reaction Al(CH3)3* → Al(CH3)2* + CH3* on Al-terminated γ-TiAl(110) precovered with 17.5 F per nm², 1.37 nm² of surface per periodic cell
functional: rev-vdW-DF2
remark: this method missed its lab check on clean surfaces' barriers; the layer has a lower arrangement that the search missed; the barrier may be too high, as the path starts above the reactants' lowest state; the surface itself rearranges; the search may have missed a lower arrangement of the layer; may include a further rebuilding of the surface; any barrier to entering the layer is left out
TS energy vs. gas-phase reactant: -0.20 eV

AlN (aluminum nitride), C on the N site next to Zr on the Al site, lowest formation energy configuration for each q
functional: DFT-HSE06
remark: not checked against measurements
shift of the defect formation energy on -1.5% hydrostatic volume change, q = -1, Fermi level pinned at the valence band maximum: 263 meV
shift of the defect formation energy on +1.5% hydrostatic volume change, q = -1, Fermi level pinned at the valence band maximum: -258 meV
E_form(ε_biax = -2%) − E_form(ε_biax = 0), (001) plane, q = -1, EF = EV: 940 meV
E_form(ε_biax = +2%) − E_form(ε_biax = 0), (001) plane, q = -1, EF = EV: -939 meV
formation enthalpy change of the defect in charge state -1 with uniaxial loading along [100] to -1% strain, preferred orientation, Fermi energy at the valence-band edge: 154 meV
formation enthalpy change of the defect in charge state -1 with uniaxial loading along [100] to +1% strain, preferred orientation, Fermi energy at the valence-band edge: -196 meV

amorphous Ga-Zn oxide (Ga:Zn = 1:5), O atom (neighbours Ga at 1.87 Å (which has 4 O), Zn at 1.89 Å (3 O), Zn at 1.99 Å (4 O), Zn at 2.37 Å (4 O); 2.66 Å from the defect) at an O vacancy (charge +2; the missing O was bonded to 1 Ga and 2 Zn; nearest metals Zn at 2.2 Å, Zn at 2.3 Å, Ga at 2.7 Å, Ga at 3.1 Å and Zn at 3.3 Å), 1 eV broadening, energy scale calibrated to ZnO's measured peak
functional: r2SCAN with half a core hole
remark: such values missed their lab check; a learned potential made the glass; includes a lasting rearrangement of the glass
O K-edge XANES onset energy at σ = 0.25 Mb: 532.06 eV
normalized first moment of the O K-edge XAS spectrum over 528–548 eV: 539.15 eV
E_peak (O K-edge XAS, peak 1 of 3): 534.7 eV
O K-edge absorption peak energy (2nd of 3 peaks): 538.0 eV
O K-edge XANES peak position (peak 3 of 3): 542.1 eV

wurtzite cadmium sulfide, Ir on the Cd site
functional: DFT-HSE06
zero-phonon line for electron capture in charge state +1: 1.25 eV
lattice reorganization energy λ (e⁻ capture, initial q = +1): 0.44 eV
⟨ħω⟩ (e⁻ capture, initial q = +1): 32 meV
lower bound on the Huang–Rhys factor S for electron capture in charge state +1: 13.8
classical barrier for electron capture by multiphonon emission at a center of charge +1: 0.38 eV
PL peak position for radiative electron capture by the +1 charge state: 0.81 eV

Si(100)-(2×1), with one Br on each dimer atom, etch step (*Si)2SiBr2 + Cl(g) → (*Si)SiBr2Cl + *Si• (Cl• breaking the Si-Si back bond; once the site has reacted with 1 Br2), 1.18 nm² cell
functional: rev-vdW-DF2//r2SCAN+rVV10
remark: not checked against measurements; includes the strain of a crowded layer; one ligand starts as a bridge to another atom; without the halogen atom's spin-orbit coupling
adsorption energy before reaction (negative if bound): -0.69 eV

3C-silicon carbide, F on the C site, total spin moment of 1 μB in the +2 charge state and 0 μB in the +1 charge state
functional: DFT-r2SCAN
remark: one vibration describes it poorly; such barriers missed their lab check, and real ones can be far lower
classical barrier for hole capture at charge state +1 (configuration-coordinate diagram): 0.00 eV

silicon vacancy (V_Si) in the vicinity of the Si(001)-HfO₂ interface, 3.0 Å into the Si from interface 2, the lower (001) face of Si against HfO2, at a site bonded to 4 Si
functional: DFT-r2SCAN
remark: one site in one model; a broken-symmetry spin state; the same calculation in HSE06 missed its lab check
effective electron correlation energy, U_eff, of the defect in charge state -1: 0.48 eV

OH-terminated α-cristobalite SiO₂(101) bearing 4.9 single Si–OH groups per square nanometer, O atom (bonded to C and Zr; accepting an H bond from O; one of 4 alike) of intact adsorbed Zr(OEt)4, θ = 0.61 nm⁻²
functional: r2SCAN ΔSCF on r2SCAN+rVV10 geometries
remark: not checked against measurements
core-level O 1s binding-energy shift (relative to O bonded to C and Zr in gaseous Zr(OEt)4): 0.01 eV
initial-state part of the O 1s shift (relative to O bonded to C and Zr in gaseous Zr(OEt)4): 0.70 eV
final-state (screening) part of the O 1s shift (relative to O bonded to C and Zr in gaseous Zr(OEt)4): -0.69 eV

[Ru(C₂H₈N₂)₃]³⁺ in aqueous solution, octahedral, doublet, ligand bound by 6 amine N; ligand, in any protonation state: ethylenediamine
functional: ωB97M-V/SMD//B3LYP-D4 with no outer waters
lowest Wiberg bond order from Ru to the ligand's amine N: 0.40
highest Wiberg bond order from Ru to the ligand's amine N: 0.41

beta-Si3N4 (space group P63/m), Mg on Si's site next to Ti on Si's site, net spin 0 μB at charge 0 and 1 μB at charge -1, in a metastable form at charge -1
functional: DD-r2SCAN + one-dimensional multiphonon theory with HSE06 coupling
remark: one vibration describes it poorly; the carrier changes its orbital on the way; other routes probably dominate; such values missed their lab check badly, and real capture can be far faster
σp(T = 300 K) for direct multiphonon capture of a hole at a defect of charge -1: 4.4e-15 cm²

CH₃CH₂CH₂* dissociation to CH₃CHCH₂* + H* at the (100) surface of rhodium
functional: optB88-vdW//rev-vdW-DF2
remark: not checked against measurements
ΔE of reaction with adsorbates at infinite separation: -0.46 eV

Pt₂Al₃ (space group P3̄m1), free-standing 0.75 nm diameter [10-10] nanowire, modeled as a periodic Al₁₂Pt₈ cell of 20 atoms
functional: PBEsol + non-self-consistent spin-orbit coupling on rescaled r2SCAN geometries
remark: partly reconstructed from the ideal cut; a lower structure may have been missed
N(EF) (with broadening, EF within the gap): 0.383 states/(eV atom)

bond cleavage in SiI₂CH₃* to yield CH₃* and SiI₂* on the Si-terminated HfSi(210) slab (bulk cell with b < c < a)
functional: RPBE//rev-vdW-DF2
remark: not checked against measurements
ΔE of reaction with adsorbates at infinite separation: 0.86 eV

perovskite SrHfO₃ with 1 substitutional In_Hf and 1 interstitial H in 8 formula units, lowest-energy config. found, stress = 0, SG P1, pseudocubic a ≤ b ≤ c
functional: DFT-PBEsol
remark: not checked against measurements
cell length a: 4.070 Å
unit-cell edge length b: 4.086 Å
cell parameter along the c axis: 4.096 Å
cell volume divided by the number of formula units: 68.13 Å^3
average bond angle at anions shared by neighboring octahedra: 155.2 °
largest deviation of α, β or γ from 90°: 0.7 °

amorphous phase of In-Ga-Zn-O with 1:1:4 cation stoichiometry, O atom (bonded to 1 In and 3 Zn at 1.95 to 2.48 Å), quenched structure 6, no defects
functional: LAK on r2SCAN geometries
remark: such values missed their lab check; a learned potential made the glass
oxygen-17 quadrupolar coupling C_Q: -1.80 MHz

Co(acac)2 adsorbed on Si-terminated CoSi2(111) precovered with 4.0 CH3 per nm², 1.49 nm² cell, acac: acetylacetonate
functional: r2SCAN+rVV10//rev-vdW-DF2
remark: the same calculation in rev-vdW-DF2 missed its lab check on clean surfaces; the surface itself rearranges; may be bound too weakly, as this method favours another spin
energy of adsorption (negative = exothermic): -1.88 eV

interstitial Zn atom in the vicinity of the a-Al₂O₃/a-InGaZn₄O₇ interface, 0.7 Å into the amorphous Al2O3 from interface 1, bonded to 4 O at charge +2, Fermi level at the VBM of amorphous InGaZn4O7, against hcp Zn
functional: HISS
remark: one site in one model; includes a wider rearrangement of the stack; not converged with the cell's size; a hybrid's energy for a metal is a doubtful reference; not checked against measurements
formation energy for a defect charge of +2: -6.55 eV

the reaction Ir(hfac)(CO)2* → Ir(CF3C(O)CC(CF3)O)(CO)2* + H* on Ir(111) precovered with 23.0 B per nm², 1.61 nm² cell, hfac: hexafluoroacetylacetonate
functional: rev-vdW-DF2
remark: this method missed its lab check on clean surfaces' barriers; the layer has a lower arrangement that the search missed; the surface itself rearranges; the layer rearranges into a higher form than its reference, and a lower one may exist; the search may have missed a lower arrangement of the layer
TS energy vs. gas-phase reactant: -1.77 eV
ΔΔE_TS (covered − clean, each vs. gas phase): 0.02 eV

the reaction Ru(dmpd)2* → Ru(CH3C(CH)CHC(CH2)CH3)(dmpd)* + H* on Ru(0001) precovered with 7.5 NH per nm², 1.59 nm² cell, dmpd: 2,4-dimethylpentadienyl
functional: RPBE//rev-vdW-DF2
remark: the layer has a lower arrangement that the search missed; it binds differently on the clean surface
ΔΔE_TS (covered − clean, each vs. gas phase): 2.00 eV

amorphous SiBCN network in which 8% of the atoms are hydrogen (simulation cell Si₂₈B₂₄N₅₄C₈H₁₀), reaction Si-C + CH3OH → Si-OCH3 + H-C of one molecule with one Si-C bond, single bond of length 1.82 Å chosen for a low saddle-point energy, nearest neighbours 3 N and 1 C for the attacked Si, 1 B and 2 Si for the leaving C, angles to the bond at the latter 106° and 133°
functional: PBE0-D3(BJ) on r2SCAN+rVV10 geometries
remark: the glass is a bond-switching model; this glass's gap and easiest reactions may be those of defects
calculated E_LUMO − E_HOMO at Γ for the starting cell without the molecule: 3.94 eV
calculated HOMO–LUMO gap of the reactant-complex cell at Γ: 3.95 eV

first transition state in the aqueous cleavage of the Si-O bond of SiF-O at a corner of the prism Si6O9, on the edge between its two triangles, whose other corners bear H (a cluster model of SiO2) by acid hydrolysis with H3O⁺, 3 further explicit waters, etchant at 1 mol/L, associative path; at this point: Si-O forms
functional: ωB97M-V/SMD//B3LYP-D4
Wiberg bond index (WBI) for the Si-O bond to the departing group: 0.70
q_IAO(central Si): 1.97 e
charge of the departing O atom in the intrinsic atomic orbital basis: -1.00 e
Wiberg bond index (WBI) for the incipient Si–O bond: 0.19

parallel-plate capacitor of wurtzite-type Al₀.₆₇Sc₀.₃₃N(0001) with both Mo(110) plates grounded, 8 cation planes thick, ordered alloy with zigzag chains of the rarer cation, bcc Mo strained to fit the film, abrupt single-domain model, with Ta in place of the metal of the electrode's first plane at its top interface, polarized toward the top interface
functional: r2SCAN+rVV10
remark: not checked against measurements
polarisation perpendicular to the film for its central atomic structure at E = 0, relative to the h-BN-like layered phase: 109.1 μC/cm²
electric flux density D at mid-thickness of the film: 110.3 μC/cm²
out-of-plane strain ε33 at the film's midplane (reference: bulk at the same in-plane lattice): 0.4 %
mean out-of-plane polar cation–anion displacement δz in the bulk crystal: 0.50 Å

H-terminated diamond(111) with one H per top C atom, etch step (*C)3CH + OH(g) → (*C)3C• + H2O(g) (OH• taking H), simulation cell with a 0.88 nm² cross-section parallel to the surface
functional: ωB97M-V//r2SCAN+rVV10 with a CCSD(T) cluster correction
remark: not checked against measurements
reaction energy from the separated reactants to the separated products: -0.72 eV
reaction energy to the adsorbed products, referenced to the separated reactants, excluding desorption: -1.01 eV
desorption energy (E_des) of the gas-phase product: 0.29 eV

near-interface Si2O≡Si• center with added F in HfSiO₄/Si(001), 0.7 Å into the silicon from its upper (001) interface with HfSiO₄ (interface 1)
functional: DFT-r2SCAN
remark: one site in one model; the site was built around H, so may be tight; a lower structure may be missing; not checked against measurements
reaction energy ΔE for passivation with a reservoir of F₂ molecules (Fermi level in the middle of the silicon band gap, negative when exothermic): -5.32 eV
defect passivation energy with HF as the reactant and 1/2 H₂ as the byproduct (Fermi energy at the center of the silicon bandgap, negative if exothermic): -2.50 eV